DFT results

formula, case, method, remark, result
amorphous In-Ga-Zn oxide (In:Ga:Zn = 10:1:1), "O atom (bonded to 4 In; 2.56 Å from the defect) at an O vacancy holding one H (charge -1; as H on metal; the missing O was bonded to 4 In; nearest metals In at 2.0 Å, In at 2.0 Å, In at 2.5 Å, In at 2.5 Å and Zn at 3.4 Å)", LAK on r²SCAN geometries, "such values missed their lab check; a learned potential made the glass; it may ionize in a larger cell; metals trap two of the electrons, and in HSE06 such forms are almost never as stable as charge +1", ¹⁷O QCC (C_Q) -1.94 MHz
"indium zinc oxide (amorphous, 2 In per 1 Zn)", "O atom (bonded to 3 In and 1 Zn at 2.04 to 2.17 Å) (the higher in coupling of 2 such), melt-quench model no. 5, without defects", HSE06 on r²SCAN geometries, such values missed their lab check; a learned potential made the glass, ¹⁷O QCC (C_Q) 3.69 MHz
"indium gallium oxide (amorphous, 2 In per 1 Ga)", "O atom (bonded to 4 In; 3.86 Å from the defect) at interstitial H (charge -1; as a hydroxyl; nearest metals Ga at 2.3 Å, In at 2.4 Å, In at 2.5 Å, In at 2.7 Å and In at 2.8 Å)", HSE06 on r²SCAN geometries, "such values missed their lab check; a learned potential made the glass; it may ionize in a larger cell; metals trap two of the electrons, and in HSE06 such forms are almost never as stable as charge +1", ¹⁷O QCC (C_Q) 3.58 MHz
a-In–Ga–Zn–O with cation ratio In:Ga:Zn = 2:1:2, "O atom (bonded to 1 In and 2 Ga; 2.60 Å from the defect) at an O vacancy with one H 2.9 Å away (charge -1; as H on metal; the missing O was bonded to 2 Ga and 1 Zn; the metals nearest to the vacant site are In at 2.1 Å, In at 2.1 Å, Zn at 2.2 Å, Zn at 3.3 Å and Ga at 3.4 Å)", LAK on r²SCAN geometries, "such values missed their lab check; a learned potential made the glass; it may ionize in a larger cell; metals trap two of the electrons, and in HSE06 such forms are almost never as stable as charge +1; includes a lasting rearrangement of the glass", ¹⁷O QCC (C_Q) 4.55 MHz
"gallium zinc oxide (amorphous, 2 Ga per 1 Zn)", "O atom (bonded to 3 Ga; 3.58 Å from the defect) at interstitial H (charge -1; as a hydroxyl; nearest metals Ga at 2.5 Å, Zn at 2.5 Å, Zn at 2.5 Å, Zn at 2.6 Å and Ga at 2.7 Å)", HSE06 on r²SCAN geometries, such values missed their lab check; a learned potential made the glass; metals trap two of the electrons; includes a lasting rearrangement of the glass, ¹⁷O QCC (C_Q) 6.27 MHz
amorphous In-Ga-Zn oxide (In:Ga:Zn = 3:2:1), "O atom (bonded to 2 In, 1 Ga and 1 Zn; 3.50 Å from the defect) at an O vacancy (charge +2; the missing O was bonded to 1 In, 1 Ga and 1 Zn; nearest metals Ga at 2.2 Å, In at 2.5 Å, Zn at 2.6 Å, In at 3.1 Å and Ga at 3.5 Å)", r2SCAN meta-GGA, such values missed their lab check; a learned potential made the glass, ¹⁷O QCC (C_Q) -2.76 MHz; ηQ 0.81
amorphous phase of InGaZnO4 (3 K/ps quench), "O atom (bonded to 3 In and 1 Zn; 2.58 Å from the defect) at an O vacancy with one H 4.4 Å away (charge +1; as H on metal; the missing O was bonded to 2 Ga and 1 Zn; the metals nearest to the vacant site are Ga at 1.8 Å, Ga at 2.0 Å, Zn at 2.7 Å, Zn at 2.9 Å and Zn at 3.2 Å)", HSE06 on r²SCAN geometries, such values missed their lab check; a learned potential made the glass, ¹⁷O QCC (C_Q) 2.01 MHz
a-In–Ga–Zn–O with cation ratio In:Ga:Zn = 1:3:6, "O atom (bonded to 1 In, 1 Ga and 1 Zn; 2.86 Å from the defect) at an O vacancy with one H 3.6 Å away (charge -1; as H on metal; the missing O was bonded to 4 Zn; the metals nearest to the vacant site are Zn at 1.6 Å, In at 1.6 Å, Zn at 1.9 Å, Zn at 3.3 Å and Zn at 3.5 Å)", LAK on r²SCAN geometries, "such values missed their lab check; a learned potential made the glass; metals trap two of the electrons, and in HSE06 such forms are almost never as stable as charge +1", ¹⁷O QCC (C_Q) 4.37 MHz
a-In–Ga–Zn–O with cation ratio In:Ga:Zn = 3:1:2, "O atom (bonded to 4 In; 3.14 Å from the defect) at an O vacancy holding two H (charge +2; as one H on metal and a hydroxyl; the missing O was bonded to 1 In and 2 Zn; nearest metals Zn at 1.9 Å, Zn at 2.0 Å, In at 2.1 Å, In at 3.3 Å and Ga at 3.4 Å)", LAK on r²SCAN geometries, such values missed their lab check; a learned potential made the glass, ¹⁷O QCC (C_Q) 2.42 MHz
a-In–Ga–Zn–O with cation ratio In:Ga:Zn = 1:4:1, "O atom (bonded to 3 Ga; 2.65 Å from the defect) at an O vacancy (charge 0; the missing O was bonded to 1 In, 2 Ga and 1 Zn; nearest metals Ga at 1.5 Å, Zn at 1.7 Å, Ga at 2.3 Å, In at 2.3 Å and Ga at 3.5 Å)", LAK on r²SCAN geometries, such values missed their lab check; a learned potential made the glass, ¹⁷O QCC (C_Q) 4.38 MHz
"indium zinc oxide (amorphous, 1 In per 2 Zn)", "O atom (bonded to 2 In and 1 Zn; 3.92 Å from the defect) at an O vacancy (charge +2; the missing O was bonded to 3 In and 1 Zn; nearest metals In at 2.2 Å, Zn at 2.2 Å, In at 2.5 Å, In at 2.5 Å and Zn at 3.2 Å)", HSE06 on r²SCAN geometries, such values missed their lab check; a learned potential made the glass; includes a lasting rearrangement of the glass, ¹⁷O QCC (C_Q) 4.82 MHz
a-In–Ga–Zn–O with cation ratio In:Ga:Zn = 5:1:3, "O atom (bonded to 1 In, 1 Ga and 2 Zn; 3.41 Å from the defect) at an O vacancy (charge +2; the missing O was bonded to 2 In and 2 Zn; nearest metals Zn at 1.8 Å, Zn at 2.0 Å, In at 2.4 Å, In at 2.4 Å and Ga at 3.1 Å)", HSE06 on r²SCAN geometries, such values missed their lab check; a learned potential made the glass; includes a lasting rearrangement of the glass, ¹⁷O QCC (C_Q) 1.74 MHz
a-In–Ga–Zn–O with cation ratio In:Ga:Zn = 5:1:6, "O atom (bonded to 2 In and 2 Ga; 3.89 Å from the defect) at an O vacancy (charge +2; the missing O was bonded to 2 In and 2 Zn; nearest metals Zn at 2.1 Å, In at 2.2 Å, In at 2.6 Å, Zn at 2.8 Å and Zn at 3.1 Å)", r2SCAN meta-GGA, such values missed their lab check; a learned potential made the glass, ¹⁷O QCC (C_Q) 2.73 MHz; ηQ 0.16
a-In–Ga–Zn–O with cation ratio In:Ga:Zn = 1:2:1, "O atom (bonded to 1 In and 2 Ga; 3.71 Å from the defect) at an O vacancy holding one H (charge -1; as H on metal; the missing O was bonded to 1 In, 1 Ga and 1 Zn; nearest metals In at 1.6 Å, Zn at 1.9 Å, Ga at 2.1 Å, Ga at 3.1 Å and Ga at 3.3 Å)", r2SCAN meta-GGA, "such values missed their lab check; a learned potential made the glass; it may ionize in a larger cell; metals trap two of the electrons, and in HSE06 such forms are almost never as stable as charge +1; includes a lasting rearrangement of the glass", ¹⁷O QCC (C_Q) -3.10 MHz; ηQ 0.67
"gallium zinc oxide (amorphous, 1 Ga per 5 Zn)", "O atom (bonded to 4 Zn; to 5 Zn without the defect; 3.63 Å from the defect) at interstitial H (charge -1; as a hydroxyl; nearest metals Zn at 2.3 Å, Zn at 2.3 Å, Ga at 2.4 Å, Zn at 2.4 Å and Zn at 2.6 Å)", HSE06 on r²SCAN geometries, "such values missed their lab check; a learned potential made the glass; it may ionize in a larger cell; metals trap two of the electrons, and in HSE06 such forms are almost never as stable as charge +1", ¹⁷O QCC (C_Q) -2.62 MHz
"gallium zinc oxide (amorphous, 1 Ga per 2 Zn)", "O atom (bonded to 2 Ga and 1 Zn; 2.61 Å from the defect) at interstitial H (charge -1; as H on metal; nearest metals Zn at 1.7 Å, Ga at 1.8 Å, Ga at 2.7 Å, Zn at 2.8 Å and Zn at 3.0 Å)", r2SCAN meta-GGA, such values missed their lab check; a learned potential made the glass; usually not the lowest form at this charge; includes a lasting rearrangement of the glass, ¹⁷O QCC (C_Q) 5.82 MHz; ηQ 0.60
amorphous Ga-Zn oxide (Ga:Zn = 5:1), "O atom (of a hydroxyl; neighbours Ga at 1.84 Å (which has 4 O), Zn at 2.08 Å (4 O); H at 0.981 Å; 0.98 Å from the defect) at interstitial H (charge +1; as a hydroxyl; nearest metals Ga at 2.4 Å, Zn at 2.5 Å, Ga at 3.0 Å, Ga at 3.1 Å and Ga at 3.2 Å)", r2SCAN meta-GGA, such values missed their lab check; a learned potential made the glass, ¹⁷O QCC (C_Q) -5.96 MHz; ηQ 0.65
amorphous In-Ga oxide (In:Ga = 1:1), "O atom (bonded to 3 In; 2.77 Å from the defect) at an O vacancy holding two H (charge 0; as two H on metals; the missing O was bonded to 2 In and 2 Ga; nearest metals Ga at 2.2 Å, Ga at 2.2 Å, In at 2.3 Å, In at 2.8 Å and In at 3.4 Å)", HSE06 on r²SCAN geometries, such values missed their lab check; a learned potential made the glass, ¹⁷O QCC (C_Q) -3.52 MHz
amorphous Ga2O3 (a-Ga2O3), "O atom (bonded to 3 Ga; 3.12 Å from the defect) at an O vacancy holding one H (charge +1; as H on metal; the missing O was bonded to 3 Ga; nearest metals Ga at 1.7 Å, Ga at 1.9 Å, Ga at 2.8 Å, Ga at 2.9 Å and Ga at 3.2 Å)", LAK on r²SCAN geometries, such values missed their lab check; a learned potential made the glass, ¹⁷O QCC (C_Q) 5.10 MHz
a-In–Ga–Zn–O with cation ratio In:Ga:Zn = 2:3:1, "O atom (bonded to 1 In and 2 Ga; 2.77 Å from the defect) at an O vacancy (charge 0; the missing O was bonded to 2 In and 2 Ga; nearest metals Ga at 1.6 Å, In at 2.0 Å, In at 2.2 Å, Ga at 2.2 Å and Zn at 3.5 Å)", r2SCAN meta-GGA, such values missed their lab check; a learned potential made the glass, ¹⁷O QCC (C_Q) 3.67 MHz; ηQ 0.60
a-In–Ga–Zn–O with cation ratio In:Ga:Zn = 3:1:1, "O atom (bonded to 2 In, 1 Ga and 1 Zn at 1.89 to 2.39 Å), melt-quench model no. 5, without defects", HSE06 on r²SCAN geometries, such values missed their lab check; a learned potential made the glass, ¹⁷O QCC (C_Q) 4.58 MHz
"indium zinc oxide (amorphous, 1 In per 3 Zn)", "O atom (bonded to 1 In and 3 Zn; 3.35 Å from the defect) at an O vacancy (charge +2; the missing O was bonded to 4 Zn; nearest metals Zn at 2.2 Å, Zn at 2.4 Å, Zn at 2.5 Å, Zn at 2.8 Å and Zn at 3.5 Å)", HSE06 on r²SCAN geometries, such values missed their lab check; a learned potential made the glass, ¹⁷O QCC (C_Q) 1.90 MHz
"indium gallium oxide (amorphous, 1 In per 5 Ga)", "O atom (bonded to 2 In and 1 Ga; 2.58 Å from the defect) at an O vacancy (charge 0; the missing O was bonded to 3 Ga; nearest metals Ga at 1.5 Å, Ga at 1.8 Å, Ga at 2.4 Å, Ga at 2.9 Å and In at 3.6 Å)", HSE06 on r²SCAN geometries, such values missed their lab check; a learned potential made the glass, ¹⁷O QCC (C_Q) 4.24 MHz
a-In–Ga–Zn–O with cation ratio In:Ga:Zn = 4:1:1, "O atom (bonded to 3 In and 1 Zn; 3.01 Å from the defect) at an O vacancy (charge 0; the missing O was bonded to 3 In; nearest metals In at 1.5 Å, In at 2.3 Å, In at 2.8 Å, In at 3.8 Å and In at 3.9 Å)", LAK on r²SCAN geometries, such values missed their lab check; a learned potential made the glass; includes a lasting rearrangement of the glass, ¹⁷O QCC (C_Q) 1.76 MHz
"indium zinc oxide (amorphous, 1 In per 5 Zn)", "O atom (bonded to 4 Zn; 3.48 Å from the defect) at interstitial H (charge -1; as a hydroxyl; nearest metals Zn at 2.4 Å, Zn at 2.5 Å, Zn at 2.7 Å, Zn at 2.8 Å and Zn at 2.8 Å)", LAK on r²SCAN geometries, "such values missed their lab check; a learned potential made the glass; it may ionize in a larger cell; metals trap two of the electrons, and in HSE06 such forms are almost never as stable as charge +1", ¹⁷O QCC (C_Q) 1.80 MHz
"indium gallium oxide (amorphous, 3 In per 1 Ga)", "O atom (of a hydroxyl; neighbours In at 2.14 Å (which has 6 O), In at 2.24 Å (6 O); H at 0.982 Å; 0.98 Å from the defect) at interstitial H (charge -1; as a hydroxyl; nearest metals In at 2.6 Å, In at 2.6 Å, In at 2.7 Å, In at 2.7 Å and In at 3.1 Å)", LAK on r²SCAN geometries, "such values missed their lab check; a learned potential made the glass; metals trap two of the electrons, and in HSE06 such forms are almost never as stable as charge +1; includes a lasting rearrangement of the glass", ¹⁷O QCC (C_Q) 5.81 MHz; ηQ 0.85
"indium gallium oxide (amorphous, 1 In per 2 Ga)", "O atom (bonded to 1 In and 2 Ga; 3.14 Å from the defect) at an O vacancy holding one H (charge -1; as H on metal; the missing O was bonded to 1 In and 3 Ga; nearest metals Ga at 1.4 Å, Ga at 2.0 Å, Ga at 2.3 Å, In at 3.1 Å and Ga at 3.3 Å)", HSE06 on r²SCAN geometries, "such values missed their lab check; a learned potential made the glass; metals trap two of the electrons, and in HSE06 such forms are almost never as stable as charge +1", ¹⁷O QCC (C_Q) -3.92 MHz
a-In–Ga–Zn–O with cation ratio In:Ga:Zn = 2:1:3, "O atom (bonded to 1 In, 1 Ga and 2 Zn at 1.98 to 2.18 Å), melt-quench model no. 6, without defects", HSE06 on r²SCAN geometries, such values missed their lab check; a learned potential made the glass, ¹⁷O QCC (C_Q) 4.54 MHz
a-In–Ga–Zn–O with cation ratio In:Ga:Zn = 1:3:2, "O atom (bonded to 3 Ga and 1 Zn at 1.90 to 2.15 Å), melt-quench model no. 8, without defects", HSE06 on r²SCAN geometries, such values missed their lab check; a learned potential made the glass, ¹⁷O QCC (C_Q) 2.96 MHz
amorphous In-Ga-Zn oxide (In:Ga:Zn = 1:1:2), "O atom (bonded to 1 Ga and 3 Zn; 2.75 Å from the defect) at an O vacancy (charge 0; the missing O was bonded to 2 Ga and 1 Zn; nearest metals Zn at 1.5 Å, Ga at 1.8 Å, Ga at 2.1 Å, Zn at 3.1 Å and Zn at 3.3 Å)", r2SCAN meta-GGA, "such values missed their lab check; a learned potential made the glass; includes a lasting rearrangement of the glass; the sign means little, as η is near 1", ¹⁷O QCC (C_Q) -2.93 MHz; ηQ 0.92